- zinc-blende InP, -1.5% uniaxial deformation along [001]: rev-vdW-DF2 (remark: doubtful: the gap is so narrow that the bands may be inverted) hole mass (harmonic mean over directions) 0.065 m_e [experiment: unstrained InP (F-43m): hole mass 0.4 m_e (averaged)]
- Al2AsSb (P-4m2), under 4 GPa: WC hole mass (harmonic mean over directions) 0.206 m_e
- Ca6AsP2I3 (C2/m): TASK hole mass (harmonic mean over directions) 0.839 m_e
- fluorite CaF2, under biaxial strain of -3% in the (001) plane: DFT (PBE) hole mass (harmonic mean over directions) 1.892 m_e, energy relative to the unstrained cell 14.18 meV/atom, mean in-plane stress, positive in tension -5.601 GPa
- β-CuI (P63mc): GFN1-xTB (tight binding) hole mass (harmonic mean over directions) 0.933 m_e [experiment: CuI (γ, F-43m): hole mass 1.4 m_e]
- cubic perovskite CsCdF3: rSCAN (remark: doubtful) hole mass (harmonic mean over directions) 1.041 m_e
- CaAl2S4 (I-4): DFT (PBEsol) (remark: doubtful) hole mass (harmonic mean over directions) 1.252 m_e
- zinc-blende BP (F-43m), under biaxial strain of -4.5% in the (111) plane: DFT (PBEsol) hole mass (harmonic mean over directions) 0.281 m_e, energy relative to the unstrained cell 75.12 meV/atom, mean in-plane stress, positive in tension -24.54 GPa
- wurtzite ZnO (P63mc), +1.6% equibiaxial strain in (0001), other strain components zero: WC hole mass (harmonic mean over directions) 0.442 m_e, energy relative to the unstrained cell 6.122 meV/atom, mean in-plane stress, positive in tension 4.922 GPa [experiment: unstrained ZnO (P63mc): hole mass 0.59 m_e (overall value)]
- cubic BAs, under 5 GPa: GLLB-SC hole mass (harmonic mean over directions) 0.235 m_e
- calcite-type ScBO3 (R-3c): vdW-DF-cx (remark: doubtful) hole mass (harmonic mean over directions) 1.701 m_e
- ScAlN2 (R3m), +1.6% uniaxial strain along [1-100]: LAK hole mass (harmonic mean over directions) 2.169 m_e
- YAlN2 (P3m1): DFT (PBEsol) hole mass (harmonic mean over directions) 1.957 m_e, shear modulus (Hill average) 42.27 GPa, Young's modulus (Hill average) 115.1 GPa, elastic constant C11 199.6 GPa, elastic constant C12 93.21 GPa
- ZnSiN2 (R3m), +1.5% biaxial strain in the (0001) plane, other dimensions held: PBEsol+D3(BJ) hole mass (harmonic mean over directions) 0.507 m_e
- Ba3Al3SiGe2H3 (R3): DFT (PBEsol) hole mass (harmonic mean over directions) 0.664 m_e, shear modulus (Hill average) 40.54 GPa, Young's modulus (Hill average) 96.43 GPa, highest zone-centre vibration of the computed cell 1244 cm⁻¹, energy of mixing from BaAlGeH and BaAlSiH in the P3m1 structure -0.055 meV/atom, Poisson's ratio (Hill average) 0.189
- ScGaN2 (R-3m), under 4 GPa: DFT-LDA hole mass (harmonic mean over directions) 0.652 m_e
- 3C-SiC (F-43m): PBEsol+D3(BJ) hole mass (harmonic mean over directions) 0.502 m_e [experiment: hole mass 0.45 m_e (3C)]
- T2-MgAl2C2 (P-3m1), at 4 GPa: DFT (PBE) hole mass (harmonic mean over directions) 0.611 m_e
- La2O2Se (P-3m1), +2.25% uniaxial deformation along [0001]: DFT (PBEsol) hole mass (harmonic mean over directions) 0.879 m_e, energy relative to the unstrained cell 3.905 meV/atom, uniaxial stress, positive in tension 2.856 GPa
- AlBN2 (P3m1): PBE+D4 hole mass (harmonic mean over directions) 0.824 m_e
- Sr2ZnAs2 (I4/mmm): WC hole mass (harmonic mean over directions) 0.360 m_e
- Al2PAs (P-4m2), +1% biaxial strain in the (001) plane: WC hole mass (harmonic mean over directions) 0.279 m_e
- AlB2N2P (I-4m2), +2.4% biaxial strain in the (001) plane, other dimensions held: DFT-LDA hole mass (harmonic mean over directions) 0.406 m_e, energy relative to the unstrained cell 16.20 meV/atom, mean in-plane stress, positive in tension 11.28 GPa
- cubic AlP: DFT-LDA hole mass (harmonic mean over directions) 0.345 m_e, shear modulus (Hill average) 46.99 GPa, Young's modulus (Hill average) 120.0 GPa, elastic constant C11 131.7 GPa, elastic constant C12 68.54 GPa